Task: estimate the PBEsol result for BaS₃Si [C2/m] (remark: doubtful).
Answer: mh* (harmonic average over directions) 1.154 m_0